- InGaSbAs (R3m), Pb substituting for In, 1 in 7: r²SCAN (remark: doubtful) substitution energy 1.12 eV
- Na2HPO4 (disodium hydrogen phosphate) (P2_1), Cl_O (site 4 of 4), on 1 of 16 sublattice sites: GGA-PBEsol substitution energy 4.03 eV
- V2N3 (P-3m1), Ni substituting for V, 1 in 14: GGA-PBEsol substitution energy 3.33 eV
- KAlF4 (I-4m2), Cs substituting for K, 1 in 8: r2SCAN+rVV10 substitution energy 0.12 eV